DFT results

| Crystal | System | Theory | Remark | Result |
|---|---|---|---|---|
| a-In–Ga–Zn–O with cation ratio In:Ga:Zn = 3:2:1 | O atom (bonded to 3 In and 1 Zn at 1.97 to 2.39 Å), defect-free, quenched sample 8 | HSE06 on r²SCAN geometries | such values missed their lab check; a learned potential made the glass; the sign means little, as η is near 1 | ¹⁷O quadrupole coupling C_Q (eQV_zz/h) -2.10 MHz |
| surface reaction SiH2Cl2(a) → SiH2Cl(a) + Cl(a) on the Si termination of tetragonal WSi2(112) in the presence of 8.0 preadsorbed Cl atoms per nm² | 1.24 nm² cell | harmonic transition-state theory on RPBE//rev-vdW-DF2 | the surface itself rearranges; the layer rearranges into a lower form than its reference; the layer has a lower arrangement that the search missed; the barrier may be too high, as the path starts above the reactants' lowest state; counts from the reactant's rearranged layer; the top may be too high, as its layer is in a higher form than the reactant's; may include a further rebuilding of the surface; the reactant is unbound in this method, so this means little | log10 of the forward rate constant in s⁻¹ at 200 °C -20.8; log10 of the forward rate constant in s⁻¹ at 300 °C -15.0; log10 of the forward rate constant in s⁻¹ at 400 °C -11.0 |